First-principles data

formula; case; theory; remark; result
OH-terminated amorphous SiO2 (4.1 OH nm⁻²); reaction O-H* + SiH2(NEt2)2 → O-SiH(NEt2)2* + H2 (first ligand exchange), 1.45 nm² supercell; HSE06-D3(BJ)//r2SCAN+rVV10; "r2SCAN+rVV10 missed its lab check on barriers; one patch of a glass that a learned potential made"; "activation energy E_a measured from the adsorbed state 1.46 eV; relative energy of the TS (separated reactants = 0) 0.18 eV; E(TS) − E(adsorbed products) 2.21 eV; overall E_a (max. rise from any state to a later state, incl. desorption) 1.46 eV"
otherwise clean Si(001) surface in its 2×1 reconstruction under −3.0% in-plane strain; reaction Cl* + H* → HCl(g) (recombinative desorption) at the two atoms of one dimer (Si-Cl and Si-H), 2.22 nm² surface cell; rev-vdW-DF2//r2SCAN+rVV10; "r2SCAN+rVV10 missed its lab check on barriers; no saddle was found"; energy barrier 2.59 eV
hydroxylated monoclinic HfO2(001) surface bearing 7.6 bridging OH/nm²; etch step HCl(g) → Cl (on 1 Hf) + H (on 1 O) (HCl splitting its H-Cl bond, starting over Hf and O), 1.06 nm² surface cell; r2SCAN+rVV10; "not checked against measurements; no saddle was found; the barrier from the intact adsorbed state is unknown"; activation energy from the initial state 0.00 eV
clean Si0.5Ge0.5(001)-2×1, strained to the lattice of Si (−2.0%); reaction SiH2Cl2(g) → SiHCl2* + H* (dissociative adsorption) at the two atoms of one dimer (bare Ge and bare Ge), 2.36 nm² cell; rev-vdW-DF2//r2SCAN+rVV10; "r2SCAN+rVV10 missed its lab check on barriers; one random arrangement of the alloy"; "E_a from the adsorbed state 0.66 eV; saddle-point energy relative to the separated reactants 0.31 eV; reverse barrier 1.62 eV; overall barrier height, largest energy difference between any state and a later, higher one 0.66 eV"
β-Si3N4(0001) surface terminated with 6.0 OH nm⁻² and 6.0 NH nm⁻²; reaction N-H* + Ru(dmpd)2 → N-Ru(dmpd)* + Hdmpd (Ru(dmpd)2 = bis(2,4-dimethylpentadienyl)ruthenium), 1.50 nm² supercell; HSE06-D3(BJ)//r2SCAN+rVV10; "r2SCAN+rVV10 missed its lab check on barriers; a higher saddle may lie on the way; the slab has a lower form"; "activation barrier relative to the adsorbed state 2.23 eV; E_TS − E(separated reactants) 1.27 eV"
H-covered GaN(0001); "reaction H2O(g) + H* → OH* + H2(g) (exchange with a surface group; the molecule's H atom bonds to the surface group's H atom, and the rest of the molecule stays on the surface) at a surface Ga atom, H on three top atoms in four, 1.05 nm² cell"; RPBE//r2SCAN+rVV10; "not checked against measurements; a higher saddle may lie on the way; the saddle covers only part of the step"; "E_a from the adsorbed state 0.79 eV; saddle-point energy relative to the separated reactants 0.09 eV; reverse activation barrier measured from the adsorbed final state 0.15 eV"